Calculated properties

quadruple perovskite SrCu3Sn4O12(1 1 0) slab, 2 O termination above O, from the bulk band edges by r2SCAN meta-GGA → VBM depth below vacuum 6.18 eV
tetragonal B2CS (space group I-42d), C-on-B antisite defect (C_B), growth conditions giving the lowest defect formation energy by r2SCAN with HSE06 band edges (remark: further charges may be stable) → charge-state +1 formation energy (EF at the VB maximum) 1.82 eV, charge-state 0 formation energy (EF at the VB maximum) 3.55 eV, charge-state -1 formation energy (EF at the VB maximum) 5.19 eV
cubic In3GaSb4 (space group P-43m), pair of Ga_In and In_Ga antisite defects, charge: 0 by r2SCAN+rVV10 → swap energy ΔE_swap for two nearby atoms -0.06 eV
CuAu-type InGaAs2, Si–vacancy complex (Si_In–V_As), ordered alloy phase by HSE06 hybrid DFT → pairing energy (positive means attraction) for Si_In^+1 + V_As^+1 -> (Si_In-V_As)^+2 -0.72 eV
MoZn6 (space group Fm-3m), neutral Zn vacancy, Zn-rich by r2SCAN meta-GGA → formation energy without structural relaxation 2.03 eV
Ni (space group Fm-3m), C migration by the interstitial mechanism, fcc by r2SCAN meta-GGA → migration energy (Em) for three-dimensional transport 1.62 eV
wurtzite aluminium nitride, Zn–vacancy complex (Zn_Al–V_Al) by HSE06 hybrid DFT (remark: Zn_Al–v_Al can rearrange into a lower defect) → M_tot (q = -2) 2 μ_B, M_tot (q = -3) 1 μ_B
cubic perovskite CsYbF3(1 0 0) slab, half a layer of CsF termination above YbF2 by r2SCAN meta-GGA → isotropic surface stress f (tensile positive) 1.3 N/m
MgW0.9Mo0.1O4 (space group P2/c), randomly mixed alloy by HSE06 hybrid DFT → calculated Eg (with SOC) 4.53 eV, calculated Eg^dir 4.59 eV, calculated bowing parameter b of the energy gap 2.69 eV
Cu2O (space group I41/amd), (112) surface, ending in Cu over O by r2SCAN meta-GGA → γ_surf 0.49 J m⁻²
monoclinic La3AlCrS7(1 0 -1) slab (space group P21), S termination above S and La by r2SCAN meta-GGA → sphere-integrated magnetisation of the outermost chromium atoms 3.23 μ_B
hexagonal carborundum (space group P63mc), Si-vacancy-assisted migration of Si-site Sb, 4H, q=-2, unpaired electrons: 1 by r2SCAN meta-GGA → energy barrier for migration in at least the [1 2 0] direction 2.83 eV, peak energy of the highest guest-atom jump 1.46 eV, activation barrier for 3D migration (upper bound) 3.81 eV
Mo0.103W0.897S2 (space group R3m), randomly mixed alloy by r2SCAN+rVV10 → E_form -0.92 eV per atom
monoclinic LaCuS2 (space group P21/c), native S interstitial (S_i), growth conditions giving the lowest defect formation energy by r2SCAN with HSE06 band edges (remark: further charges may be stable) → charge-state +2 formation energy (EF at the VB maximum) 1.94 eV, charge-state +1 formation energy (EF at the VB maximum) 1.48 eV, charge-state 0 formation energy (EF at the VB maximum) 1.23 eV, charge-state -2 formation energy (EF at the VB maximum) 4.59 eV
cubic Mn3InC(1 0 0) slab (space group Pm-3m), Mn2C termination above MnIn by r2SCAN meta-GGA → electron work function 4.07 eV
hexagonal zirconium disulphide (space group P63mc), Li in an interstitial position (Li_i), growth conditions giving the lowest defect formation energy by r2SCAN+rVV10 with HSE06 band edges → charge-state +1 formation energy (EF at the VB maximum) -1.57 eV, charge-state 0 formation energy (EF at the VB maximum) 0.20 eV
tetragonal Sn2MoO6(0 0 1) slab (space group P42/mnm), SnO2 termination above MoO2 by r2SCAN+U → γ_surf 1.28 J m⁻²
tetragonal ScHfN2(1 1 0) slab (space group P4/mmm), ScHfN2 termination above ScHfN2 by r2SCAN meta-GGA → Δz of surface Sc (positive away from the slab center) -0.06 Å, Δz of surface Hf (positive away from the slab center) -0.12 Å, Δz of surface N (positive away from the slab center) 0.01 Å
rhombohedral GaAlO3 (space group R32), Mg replacing Ga (Mg_Ga) by r2SCAN with HSE06 band edges (remark: further charges may be stable) → unpaired-spin count for q = 0 1, unpaired-spin count for q = -1 0.00
orthorhombic Ba3CaO4(1 0 0) slab (space group Amm2), BaCaO2 termination above Ba2O2, from the bulk band edges by HSE06 hybrid DFT → electron affinity (EA) 0.38 eV
orthorhombic hafnium dioxide (space group Pca21), F–H complex (F_O–H_i) by HSE06 hybrid DFT → (+2/0) CTL above the VBM 3.82 eV, (+2/0) CTL below the CBM 2.27 eV, (0/-2) CTL above the VBM 5.34 eV, (0/-2) CTL below the CBM 0.75 eV
tungsten(IV) selenide, Ag_i diffusion, bulk 2H, q=+1 by r2SCAN meta-GGA (remark: this method missed its lab check) → activation energy for migration in the (0 0 1) plane 0.60 eV
CuAl0.625In0.375S2 (space group I-42d), randomly mixed alloy by r2SCAN meta-GGA → E_mix 9.2 meV/atom, alloy interaction parameter 0.157 eV per shared site, D_calc 4.02 g/cm^3, volume expansion relative to Vegard's rule 0.0 %
epsilon-silver vanadium oxide (space group C2/m), native Ag interstitial (Ag_i) by HSE06 hybrid DFT → (+1/0) CTL above the VBM 1.87 eV, (+1/0) CTL below the CBM 0.03 eV